Computed values

*CHCHCCH2O → *CCHCCH2O + *H over Ru(10-11)
functional: harmonic transition-state theory on r2SCAN+rVV10//rev-vdW-DF2
remark: the same calculation in rev-vdW-DF2 missed its lab check on barriers
log10 of the forward rate constant in s⁻¹ at 200 °C: 7.1
log10 of the forward rate constant in s⁻¹ at 300 °C: 8.2
log10 of the forward rate constant in s⁻¹ at 400 °C: 9.0
lg(k_rev/s⁻¹) at 300 °C, site-normalised, unit coverages: 5.1

conversion of adsorbed MoO2I2 and adsorbed silicon into adsorbed MoO2I and adsorbed SiI on Mo(321)
functional: harmonic transition-state theory on optB88-vdW//rev-vdW-DF2
remark: the same calculation in rev-vdW-DF2 missed its lab check on barriers; no saddle, and the path may rise further
base-10 logarithm of the per-site forward rate constant in s⁻¹ at 200 °C and unit coverages: -8.0
base-10 logarithm of the per-site forward rate constant in s⁻¹ at 300 °C and unit coverages: -4.3
base-10 logarithm of the per-site forward rate constant in s⁻¹ at 400 °C and unit coverages: -1.6